Simulation summary

formula; symmetry; functional; rms displacement along one axis at 298 K (Sr) [Å]; rms displacement along one axis at 298 K (As) [Å]; rms displacement along one axis at 298 K (P) [Å]; rms displacement along one axis at 298 K (Br) [Å]
monoclinic Sr4AsPBr2; P2/m; r2SCAN+rVV10; 0.105; 0.101; 0.102; 0.134